PdCuSi2Ge2 [R3m] by r2SCAN+rVV10 (remark: doubtful: the cell and its end members may not have kept one structure) => mixing energy relative to PdCuSi4 and PdCuGe4 in the R-3m structure 26.04 meV atom⁻¹